Calculations on a Ga-site vacancy close to the HfO2/GaN(0001) interface (GaN (0001) Ga-face against HfO2, interface 1, 3.5 Å into GaN, site bonded to 4 N) with TASK (remark: one site in one model; the same calculation in HSE06 missed its lab check) yield a defect transition level (-2/-3) above E_V of GaN of 1.49 eV.
With TASK, we obtain for interstitial O near the interface of SiO2 on the polar faces of GaN (0.2 Å into the GaN from interface 1, the Ga face, (0001), of GaN against SiO2, bonded to 4 Ga at charge +2, bonded to 3 Ga at charge -2) (remark: one site in one model; not converged with the cell's size; its depth differs with its charge; the same calculation in HSE06 missed its lab check) a defect transition level (0/-1) above E_V of GaN of 1.06 eV and a defect transition level (-1/-2) above E_V of GaN of 2.16 eV.
With r2SCAN, we obtain for nitrogen vacancy (V_N) in the vicinity of the Al2O3/GaN(0001) interface (in the GaN, 0.9 Å away from interface 2 with Al2O3, nitrogen face (000-1)) (remark: one site in one model; a metastable level in HSE06; the same calculation in HSE06 missed its lab check) a defect transition level (+2/+1) above E_V of GaN of 0.19 eV.
Calculations on the nitrogen vacancy with an added fluorine atom near the interface of Si3N4 deposited on the polar faces of GaN (in the GaN, 1.4 Å away from interface 1 with Si3N4, gallium face (0001)) with HISS (remark: one site in one model; the same calculation in HSE06 missed its lab check) yield a defect transition level (+2/0) above E_V of GaN of 3.10 eV.
Calculations on V_N + F near the Al2SiO5/GaN(0001) interface (in the GaN, 0.8 Å away from interface 2 with Al2SiO5, nitrogen face (000-1)) with HSE06 (remark: one site in one model; one charge is only metastable; includes a wider rearrangement of the stack; this method missed its lab check) yield a defect transition level (+2/+1) above E_V of GaN of 3.64 eV.